Simulation summary

- titanium disilicide in Cmcm, no. 63, vacancy-assisted molybdenum migration, Ti-site substitution plus Ti vacancy, a < c < b cell convention: r2SCAN meta-GGA Bader charge of Mo (at the transition state) 0.07 e, magnetic moment of Mo (at the transition state) 0.79 μB, relaxation volume (at the transition state) 2.8 Å³, shortest Mo-Si distance (at the transition state) 2.29 Å
- SiC in F-43m, N on Si's site at the C core of the 30° Shockley partial, Burgers vector 1/6⟨112⟩, line along ⟨110⟩, glide plane (111), core structure: glide set, with its core atoms paired along the line, one defect per 12.3 Å of line: r2SCAN meta-GGA distance from N to its nearest atom (at the core, charge 0) 1.52 Å, Löwdin charge of N (at the core, charge 0) -0.13 e, Hirshfeld moment of N (at the core, charge 0) 0.17 μB, distance of its best site from the core's centre (charge 0) 2.2 Å, excess Voronoi volume of its best site in the clean core (charge 0) 0.4 %
- monoclinic HfO2 in P21/c, N on O's site next to a vacancy of O, on the O site with 4 Hf neighbours at a mean 2.20 Å and the O site with 3 Hf neighbours at a mean 2.08 Å, net spin 1 μB at charge +2 and 0 μB at charge +1, in a metastable form at charge +2: HISS (remark: one charge is never the lowest (negative U); such values missed their lab check) vertical emission energy if radiative (electron capture at charge +2) 3.77 eV, vertical photoionization energy (electron release from charge +1) 6.47 eV
- process HF + Si(OH)₃(OGeF₃) → Si(OH)₄ + GeF₄ in the aqueous phase, in pure water, 1 M undissociated molecules, continuum solvation only: LC-ωPBE-D3(BJ)/SMD//B3LYP-D4 (remark: checked against only a few measurements; the continuum hydrates HF too weakly) Gibbs energy of reaction at 25 °C -3.4 kJ/mol
- silicon(IV) oxide in P4₂/mnm, no. 136, rutile type, tensile loading in the [001] direction, transverse and shear stresses relaxed: r2SCAN meta-GGA (remark: past the first instability in r2SCAN) transverse strain (along [100], at 32.5% tensile strain) -5.7 %
- H_i in a-In-Ga-Sn-O (In:Ga:Sn = 1:1:1), -1 charge state, H–Sn bond length 1.75 Å, shortest H···O distance 2.62 Å: r2SCAN meta-GGA (remark: a learned potential made the glass; this method's wavenumbers just missed their lab check) highest harmonic wavenumber of H 1759 cm-1, Bader charge of H -0.40 e
- a shorted capacitor of wurtzite Al0.75Y0.25N (0001) between Hf-ended HfN(111) electrodes, 8 cation planes thick, ordered alloy with zigzag chains of the rarer cation, rock-salt HfN strained to fit the film, abrupt single-domain model: RPBE on r²SCAN+rVV10 geometries (remark: the same calculation in HSE06 missed its lab check) electron barrier (interface that the polarization points away from) 0.42 eV, electron barrier (interface that the polarization points toward) 0.91 eV, hole barrier (interface that the polarization points away from) 2.44 eV, hole barrier (interface that the polarization points toward) 1.95 eV
- amorphous In-Ga-Zn oxide (In:Ga:Zn = 3:2:1), Ga atom (bonded to 4 O; 3.31 Å from the defect) at an O vacancy holding one H (charge -1; as H on metal; the missing O was bonded to 3 In; nearest metals In at 1.9 Å, In at 2.0 Å, In at 2.4 Å, In at 3.0 Å and Ga at 3.5 Å): LAK on r²SCAN geometries (remark: such values missed their lab check; a learned potential made the glass; metals trap two of the electrons, and in HSE06 such forms are almost never as stable as charge +1) quadrupole coupling C_Q of ⁷¹Ga 18.0 MHz
- bare Ir(111) slab, Ru atom (in C7H9Ru; bonded to 5 C, and to 4 Ir of the surface) of the adsorbed product of the step Ru(EtCp)2 → Ru(EtCp)* + EtCp*, adsorption density 0.98 nm⁻²: r²SCAN on r²SCAN+rVV10 geometries (remark: the product may have lower forms) Bader charge of Ru (ground state) 0.43 e, Bader charge of Ru (with the core hole, counting its charge) 0.10 e, adsorbate's gain of Bader electrons with the core hole (which overstates the charge transfer) 1.17
- In-Zn-O in the amorphous phase (In:Zn at. ratio 1:1), In atom (bonded to 5 O; 2.95 Å from the defect) at an O vacancy with one H 2.3 Å away (charge -1; as H on metal; the missing O was bonded to 1 In and 3 Zn; the metals nearest to the vacant site are In at 1.9 Å, Zn at 2.0 Å, Zn at 2.2 Å, Zn at 2.2 Å and In at 3.0 Å): LAK on r²SCAN geometries (remark: such values missed their lab check, which had only other elements; a learned potential made the glass; it may ionize in a larger cell; metals trap two of the electrons, and in HSE06 such forms are almost never as stable as charge +1) quadrupole coupling C_Q of ¹¹⁵In 268 MHz
- hydroxylated hexagonal La2O3(0001), with 10.0 OH per nm², O atom (bonded to C, and to La of the surface; accepting an H bond from O) of intact adsorbed HCOOH, coverage 0.83 per nm²: r²SCAN on r²SCAN+rVV10 geometries (remark: one of several forms of this termination; the surface is metastable, as it has a lower form; at best metastable, as a reacted form is lower; a bond of the surface opens; a little less sure, as it converged slowly) Bader charge of O (with the core hole, counting its charge) -0.75 e, adsorbate's gain of Bader electrons with the core hole (which overstates the charge transfer) 0.28
- diffusion of the interstitial C in bulk MnP-type NiSi: RPBE (remark: not checked against measurements) migration barrier 0.89 eV
- titanium carbosilicide in P6₃/mmc, no. 194, Naᵢ migration: r2SCAN meta-GGA (remark: not checked against measurements) migration barrier (within the (001) plane) 0.24 eV, upper bound on the migration barrier (in all three dimensions) 6.26 eV, solution energy at the highest saddle (against bulk Na) 3.93 eV
- oxidative addition of PH₃ to Ir(acac)(CO) to form IrH(acac)(PH₂)(CO) in the gas phase, acac: acetylacetonate: collision theory for hard spheres 5 Å across (remark: not checked against measurements; no saddle was found, and the real rate may be far lower; may be far slower at low pressure) log10 of an upper bound on the rate constant in cm³ molecule⁻¹ s⁻¹ (100 °C, high-pressure limit) -9.4, log10 of an upper bound on the rate constant in cm³ molecule⁻¹ s⁻¹ (200 °C, high-pressure limit) -9.3, log10 of an upper bound on the rate constant in cm³ molecule⁻¹ s⁻¹ (300 °C, high-pressure limit) -9.3, log10 of an upper bound on the rate constant in cm³ molecule⁻¹ s⁻¹ (400 °C, high-pressure limit) -9.3
- Cu at the Σ3 (111)[11̄0] symmetric tilt grain boundary in bcc W, with 1.44 solute atoms per square nanometre: DFT (PBEsol) (remark: the same calculation in r2SCAN missed its lab check) segregation energy from its most stable site in bulk W (negative if bound) (most stable site) -1.30 eV
- amorphous In-Ga oxide (In:Ga = 1:5), Ga atom (bonded to 5 O; 3.96 Å from the defect) at an O vacancy with one H 2.9 Å away (charge -1; as H on metal; the missing O was bonded to 4 Ga; the metals nearest to the vacant site are Ga at 1.4 Å, Ga at 1.5 Å, Ga at 2.4 Å, Ga at 3.5 Å and Ga at 3.8 Å): r2SCAN meta-GGA (remark: not checked against measurements; a learned potential made the glass; metals trap two of the electrons, and in HSE06 such forms are almost never as stable as charge +1; without the cell's charged background, about 0.2 eV higher per unit of positive charge; with the core hole its sign may differ) initial-state Ga 1s binding-energy shift (relative to its element's mean in the defect-free film) 0.10 eV, initial-state Ga 1s binding-energy shift (relative to the same atom without the defect) -0.29 eV
- aqueous reaction HF + H16GeSi9 (SMILES [SiH2]1[SiH]2[SiH2][SiH]3[SiH2][SiH]1[SiH2][GeH]([SiH2]2)[SiH2]3) → H17FGeSi9 (SMILES F[SiH2][SiH]1[SiH2][SiH]2[SiH2][GeH2][SiH2][SiH]([SiH2]1)[SiH2]2), in pure water, 1 M undissociated molecules, continuum solvation only: PBE0-D3(BJ)/SMD//B3LYP-D4 (remark: checked against only a few measurements; the continuum hydrates HF too weakly) Gibbs energy of reaction at 25 °C -28.5 kJ/mol
- solid Cr(C9H12O3)(CO)3 (C9H12O3 has SMILES COc1cc(OC)cc(OC)c1), crystalline molecular solid, R3c symmetry, primitive-cell Z = 2: rev-vdW-DF2 density 1.641 g/cm³, lattice constant a 12.654 Å, lattice constant c 13.319 Å, lowest optical phonon wavenumber at Γ 46 cm-1
- SnS₂ monolayer on a polar CuBiP₂S₆ monolayer, √3×√3 supercell stacked on 1×1 with a 30° rotation, lattice mismatch taken up by the polar layer, whose dipole points away from the SnS₂ on its side without Cu: optB86b-vdW (remark: not checked against measurements) valence band offset (SnS2's edge minus the polar layer's) -0.465 eV, valence band edge of SnS2 relative to the vacuum below the polar layer -6.540 eV, conduction band offset (SnS2's edge minus the polar layer's) -0.969 eV, conduction band edge of SnS2 relative to the vacuum below the polar layer -5.001 eV
- ZrSiO4 in I41/amd, P on Si's site next to P on Si's site, in its lowest form at each charge: HSE06 hybrid DFT (remark: the pair may not be bound; not checked against measurements) lowest principal value of the elastic dipole (positive if it expands the crystal) (charge +2, Fermi level at the valence band top) -9.9 eV, middle principal value of the elastic dipole (positive if it expands the crystal) (charge +2, Fermi level at the valence band top) -2.3 eV, highest principal value of the elastic dipole (positive if it expands the crystal) (charge +2, Fermi level at the valence band top) -2.1 eV
- Ba-doped monoclinic Hf₀.₇₅Zr₀.₂₅O₂ (P21/c) with Ba on 6.25% of cation sites and charge-compensating vacancies on 3.12% of O sites, σ = 0, single SQS configuration, Hf₂₃Zr₇Ba₂O₆₂: DFT-LDA mean static permittivity (at fixed strain) 18.3, lowest principal static permittivity (at fixed strain) 15.2, middle principal static permittivity (at fixed strain) 19.7, highest principal static permittivity (at fixed strain) 20.1
- Cl grain boundary diffusion along the Σ9 (221)[11̄0] symmetric tilt boundary in fcc Cu: RPBE (remark: the same calculation in r2SCAN missed its lab check) segregation energy from its most stable site in bulk Cu (negative if bound) -0.69 eV
- monoclinic ZrO2 in P21/c, H on O's site, threefold O site, charge -1: HSE06 hybrid DFT on-site force constant of H (softest direction) 1.2 eV/Å², on-site force constant of H (intermediate direction) 4.8 eV/Å², on-site force constant of H (stiffest direction) 7.6 eV/Å²
- gas-phase electron-impact dissociative ionization MoFCl₅ + e⁻ → F⁺ + MoCl₅ + 2e⁻: CCSD(T)//ωB97X-D3(BJ) (remark: not checked against measurements; some of this molecule's thresholds have a large triples correction) thermochemical threshold energy at 0 K 20.13 eV